With PBE, we obtain for BaAg2As2 [I4/mmm] a density of states within about 0.2 eV of the Fermi level of 0.380 states/eV per atom.
Calculations on Pt3Se2Te4 [Cm] with r2SCAN+SOC yield a density of states within about 0.2 eV of the Fermi level of 0.301 states/eV per atom.
With PBEsol, we obtain for a (100)-cut slab of MoSi6W2 (~12 Å thick ({112} of the parent tetragonal lattice)) a density of states within about 0.2 eV of the Fermi level of 0.337 states/eV per atom.
With PBE, we obtain for GeNiPtSi [P4mm] a density of states within about 0.2 eV of the Fermi level of 0.282 states/eV per atom and a mean Fermi velocity of 5.910 10⁵ m/s.
Calculations on a 2D sheet of I2La [I4/mmm] (3-layer) with LDA (VWN) yield a density of states within about 0.2 eV of the Fermi level of 0.413 states/eV per atom.
With PBEsol, we obtain for CTi2Zr (11-20) [P6_3/mmc] (film 4.5 angstroms in thickness) a density of states within about 0.2 eV of the Fermi level of 1.121 states/eV per atom.
Calculations on Co2FeNi3 [P4mm] with PBEsol yield a density of states within about 0.2 eV of the Fermi level of 1.085 states/eV per atom, a spin polarisation near the Fermi level of -65.61 % and a largest spin moment on one atom of 2.457 μB.
With BLYP, we obtain for orthorhombic PtSi [Pnma] a density of states within about 0.2 eV of the Fermi level of 0.223 states/eV per atom.
Calculations on a (001)-cut slab of CoPt (~9 Å thick ({10-10} of the parent hexagonal lattice), outermost Pt replaced by Fe) with PBE yield a density of states within about 0.2 eV of the Fermi level of 0.948 states/eV per atom, a spin polarisation near the Fermi level of -62.89 % and a largest spin moment on one atom of 2.915 μB.
With rev-vdW-DF2, we obtain for a 2D sheet of Mo3SeTe7W [Pm] (1L) a density of states within about 0.2 eV of the Fermi level of 0.283 states/eV per atom.
Calculations on Fe2NiRu [P4/mmm] with PBEsol yield a density of states within about 0.2 eV of the Fermi level of 1.667 states/eV per atom, a mean Fermi velocity of 1.845 10⁵ m/s, a spin polarisation near the Fermi level of -26.56 % and a largest spin moment on one atom of 2.858 μB.
Calculations on B2FeNi [Pmn2_1] with PBE (remark: doubtful) yield a density of states within about 0.2 eV of the Fermi level of 0.432 states/eV per atom.
Calculations on ordered Hf0.5Zr0.5N [P4/mmm] with LDA yield a density of states within about 0.2 eV of the Fermi level of 0.319 states/eV per atom and a mean Fermi velocity of 9.857 10⁵ m/s.
With PBE, we obtain for Nb3V (100) [Pmma] (film 9.6 angstroms in thickness) a density of states within about 0.2 eV of the Fermi level of 1.072 states/eV per atom.
With LDA, we obtain for CoFeSeTe [Pmm2] a density of states within about 0.2 eV of the Fermi level of 0.565 states/eV per atom and a mean Fermi velocity of 3.148 10⁵ m/s.
Calculations on WC-type NNb [P-6m2] with LDA (VWN) yield a density of states within about 0.2 eV of the Fermi level of 0.121 states/eV per atom.